Li2ThGeSe3S (Pm) | DFT (PBEsol) (remark: doubtful: the cell and its end members may not have kept one structure) | energy of mixing from Li2ThGeSe4 and Li2ThGeS4 in the P2/m structure -7.231 meV/atom
ThLi2GeSeS3 (Pm) | PET-MAD-S 1.6 (machine-learned potential) (remark: doubtful: the cell and its end members may not have kept one structure) | energy of mixing from Li2ThGeSe4 and Li2ThGeS4 in the P2/m structure 11.23 meV/atom